Computed values

When zinc at an interstitial site (Zn_i) in rutile GeO2 [P42/mnm, #136] (with the pure elements as reservoirs) is calculated with r2SCAN with HSE06 band edges (remark: a lower state may be missing; not checked against measurements), the ΔHf (EF = E_VBM + Eg/2) is 1.50 eV and the equilibrium charge state for a mid-gap Fermi level is 2 e.